Calculated properties

AsB3P2 (space group P3m1), (11-20) surface plane, 9.8 Å film by SCAN+rVV10 (remark: doubtful: it includes the strain energy of another functional's geometry) -> surface energy 2.04 J/m2
K2MoO8PbW (space group R3m) by r2SCAN meta-GGA -> formation energy -2.20 eV/atom
In2GaAsSb2 (space group I-4m2), (100) surface, 11.0 Å film by DFT (PBEsol) -> ionization energy 4.52 eV
NbS2Se2W (space group P3m1), substitutional I impurity at the Se site (I_Se) (site 3 of 4), 1 in 16 by r²SCAN+rVV10 (remark: doubtful: the cells may differ in a second way, such as a distortion that only some of them made, so their differences needn't come from the stated change) -> density of states within about 0.4 eV of the Fermi level 0.316 states/eV per atom
Al5Zn2Zr (space group P-1) by DFT (PBEsol) -> volume 16.6 Å³/atom
Lu2Cu2Co2AsP3 (space group C2) by SOGGA (remark: doubtful: it includes the strain energy of another functional's geometry) -> energy of mixing from LuCuCoP2 and LuCuCoAs2 in the I-4m2 structure 6.753 meV/atom
Ge4VW (space group P4/mmm), (1 1 0) surface plane, 4.6 Å film by DFT (PBEsol) -> work function 4.56 eV
Bi2Sb2Se3Te3, neutral antisite Sb on the Te sublattice (Sb_Te) (3-fold site) in a sheet, 20-atom cell by DFT-LDA (remark: doubtful: the moment doesn't fit the electron count, so bands are partly filled on this k-mesh) -> calculated widest gap near the Fermi level 0.401 eV, calculated gap between filled and empty levels 0.000 eV
Y2NiAl8 (space group P4/mmm), neutral Ni-on-Al antisite (site 3 of 3), 33-atom cell, from the pure elements by HSE06 hybrid DFT (remark: doubtful: it includes the strain energy of another functional's geometry) -> formation energy 0.33 eV
C3P2Ti5 (space group R-3m), neutral interstitial H (H_i), 40-atom cell by TASK -> density of states within about 0.4 eV of the Fermi level 0.325 states/eV per atom
HgZn7SeTe7 (space group Pm), neutral Se-on-Te antisite (site 7 of 7), 32-atom cell, from the pure elements by r2SCAN meta-GGA -> formation energy -0.28 eV
HP2-S2Si, substitutional Cu impurity at the Si site (Cu_Si) (site 2 of 3), 1 in 12 by BLYP+D3 (remark: doubtful: it includes the strain energy of another functional's geometry) -> substitution energy 3.86 eV